Simulation summary

Crystal	Space group	Case	Method	Remark	Result	experiment
Y₃ScO₆	R3̄, No. 148	at a temperature of 600 K	r²SCAN	-	median free path (heat carriers) 41 nm; median speed (heat carriers) 3.5 km/s; median lifetime (heat carriers) 10 ps	-
BiO(NO₃)	Aem2, No. 39	-	r2SCAN+rVV10	-	volume 13.1 Å³/atom	-
Cu₂ZnSiTe₂S₂	Fmm2, No. 42	-	r²SCAN	-	mean electronic permittivity 8.79	-
C₉H₁₅GdO₁₂	Cc, No. 9	O 1s XPS peak	HSE06	-	binding energy from the valence band top 529.15 eV	-
wurtzite CdS	P63mc	electrons	r2SCAN with spin–orbit coupling	-	Seebeck coefficient at 900 K (doping 1e+18 per cm³) -410 μV/K; Seebeck coefficient at 900 K (doping 1e+19 per cm³) -221 μV/K; Seebeck coefficient at 900 K (doping 1e+20 per cm³) -79 μV/K	-
Hg3Se2Cl2	I213	-	r2SCAN+rVV10 and r2SCAN	-	elastic constant (C11) 30.8 GPa; elastic constant (C12) 26.2 GPa; elastic constant (C44) 10.7 GPa	-
half-Heusler ThPtSn	-	-	r²SCAN	-	largest longitudinal e 0.58 C/m²; largest longitudinal d 7.7 pC/N; largest shear d 13.3 pC/N; size of hydrostatic d 0.0 pC/N; largest longitudinal g 34.4 mV m/N; largest thickness coupling k2 0.9 %	-
BaPdPtSb2	I4/mmm	-	PBEsol with spin–orbit coupling	-	plasma energy (a) 3.5 eV; plasma energy (c) 1.9 eV	-
GdAlO₃ perovskite	Pnma, No. 62	Al 2p3/2 XPS peak	HSE06	-	binding energy from the valence band top 70.67 eV	-
CdZn₃Se₄	Amm2, No. 38	-	r2SCAN+rVV10	-	percent change of axes for 1 percent of volume (a) 0.35; percent change of axes for 1 percent of volume (b) 0.33; percent change of axes for 1 percent of volume (c) 0.31	-
Zn₂VN₃	Cmc2₁, No. 36	at a temperature of 300 K	r²SCAN	-	frequency below which heat is carried (50%) 59 cm-1; frequency below which heat is carried (90%) 109 cm-1	-
HoOCl	P4/nmm, No. 129	free carriers (electrons)	HSE06	-	highest power factor over relaxation time (with a coefficient of at least 100 microvolt per K, 300 K) 6.9 ×10¹⁰ W/(m K² s)	-
CoBO₃	R3̄c, No. 167	at a temperature of 600 K	r2SCAN+U	-	cubic forces at classical thermal displacements percent of harmonic 17; four phonon percent of heat carrying phonons scattering 5; tunnelling percent of conductivity 2	-
Ca3SnH2	Cmcm	at 600 K	r²SCAN	-	lattice thermal conductivity (a) 1.1 W/(m K); lattice thermal conductivity (b) 0.91 W/(m K); lattice thermal conductivity (c) 1.8 W/(m K)	-
Sr₂RuNbO₆	I4/m, No. 87	at a temperature of 300 K	r²SCAN	-	median free path (heat carriers) 4.8 nm; median speed (heat carriers) 3.1 km/s; median lifetime (heat carriers) 1.9 ps	-
thortveitite-type In₂Si₂O₇	-	at a temperature of 300 K	r²SCAN	-	frequency below which heat is carried (50%) 73 cm-1; frequency below which heat is carried (90%) 192 cm-1	-
K₂SiO₂(NH₂)₂	P2₁/c, No. 14	-	r²SCAN	-	strongest infrared line 750 cm-1; strongest infrared line's intensity 493 km/mol; total infrared intensity 4209 km/mol; highest polar longitudinal frequency 3517 cm-1	-
perovskite CsCaH₃	Pm3̄m, No. 221	-	HSE06	-	electronic permittivity 3.20; refractive index 1.79; birefringence 0.000; reflectance below the gap 0.080; electronic polarisability 9.84 Å³ per formula unit	-
GeSe₂	Fdd2, No. 43	-	r2SCAN and r2SCAN+rVV10	-	electronic permittivity 6.11; ionic permittivity 2.16; refractive index 2.47; birefringence 0.193; reflectance below the gap 0.180; electronic polarisability 13.2 Å³ per formula unit	GeSe2 (phase not stated): refractive index = 2.83 (at 589 nm, middle principal value)
Li₃TaO₄	P2/c, No. 13	hole transport	r2SCAN with spin–orbit coupling	The holes are so heavy that they may hop rather than move in bands, which the calculation assumes	Seebeck coefficient at 600 K (doping 1e+18 per cm³) 824 μV/K; Seebeck coefficient at 600 K (doping 1e+19 per cm³) 626 μV/K; Seebeck coefficient at 600 K (doping 1e+20 per cm³) 429 μV/K; Seebeck coefficient at 600 K (doping 1e+21 per cm³) 240 μV/K	-
MnSn₂NbO₈	Cmmm, No. 65	-	r2SCAN+U	has imaginary modes	most imaginary phonon frequency -347 cm-1; highest phonon frequency 826 cm-1	-
Ba₂ZnSbP	P2₁/m, No. 11	at a temperature of 300 K	r2SCAN+rVV10	-	lattice thermal conductivity 1.8 W/(m K); isotopically pure lattice thermal conductivity 1.9 W/(m K); lattice thermal conductivity in 100 nm grains 1.4 W/(m K); lattice thermal diffusivity 1.5 mm²/s; isochoric heat capacity 1.19 MJ/(m³ K); heat capacity weighted anharmonic linewidth percent of frequency 1.6	-
LaFeIrO₆	P312, No. 149	-	r2SCAN+U and HSE06	-	largest shear thickness coupling k2 0.7 %; largest clamped film e31f 0.62 C/m²; largest harvesting figure 1.3 GPa	-
MgTi₂VO₆	R3, No. 146	at a temperature of 300 K	r2SCAN+U	-	cubic forces at classical thermal displacements percent of harmonic 16; four phonon percent of heat carrying phonons scattering 3; tunnelling percent of conductivity 3	-
Li₉NS₃	Pm3̄m, No. 221	at a temperature of 300 K	r²SCAN	-	median free path (heat carriers) 16 nm; median speed (heat carriers) 4.4 km/s; median lifetime (heat carriers) 2.8 ps	-
Sn₃S₄	C2/m, No. 12	at a temperature of 300 K	r2SCAN+rVV10	-	frequency below which heat is carried (50%) 44 cm-1; frequency below which heat is carried (90%) 144 cm-1	-
O3-type NaCrS2	R-3m	-	r²SCAN	-	isochoric specific heat at 298 K 0.645 J/(g K)	-
AgSnO(AsO4)	C2/c	-	r²SCAN	-	vibrational free energy (50 K) 66 meV/atom; vibrational free energy (100 K) 64 meV/atom; vibrational free energy (200 K) 52 meV/atom; vibrational free energy (298 K) 32 meV/atom; vibrational free energy (600 K) -65 meV/atom; vibrational free energy (1000 K) -247 meV/atom	-
Ba₂GeSi₃O₁₀	P2₁, No. 4	at a temperature of 300 K	r²SCAN	-	frequency below which heat is carried in 100 nm grains (50%) 61 cm-1; frequency below which heat is carried in 100 nm grains (90%) 403 cm-1	-
HoAuGe	P6₃mc, No. 186	-	r2SCAN with spin–orbit coupling	The undoped crystal's own electrons and holes change the coefficient by 10 μV/K or more up to 10²⁰ per cm³ at 300 K, up to 10²⁰ at 600 K and up to 10²⁰ at 900 K, and the second set's often at heavier doping and lower temperature too. Those values, of which some even have their sign reversed, hang on the overlap, and on giving electrons and holes the same relaxation time. r2SCAN can close a real gap. In the DFT code and without spin-orbit coupling, HSE06 gives these bands no gap	undoped conductivity over relaxation time (300 K) 26 ×10¹⁸ per Ω m s; undoped conductivity over relaxation time (600 K) 30 ×10¹⁸ per Ω m s; undoped conductivity over relaxation time (900 K) 36 ×10¹⁸ per Ω m s	-
GaPO₂S₂	C2, No. 5	-	r²SCAN	-	largest longitudinal e 0.27 C/m²; largest longitudinal d 5.4 pC/N; largest shear d 13.7 pC/N; size of hydrostatic d 2.0 pC/N; largest longitudinal g 86.2 mV m/N; largest thickness coupling k2 1.7 %	-
NdAlH₆	R3̄m, No. 166	-	r²SCAN	has imaginary modes	electronic permittivity 5.96; refractive index 2.44; birefringence 0.018; reflectance below the gap 0.175; electronic polarisability 11.0 Å³ per formula unit; highest polar longitudinal frequency 1590 cm-1	-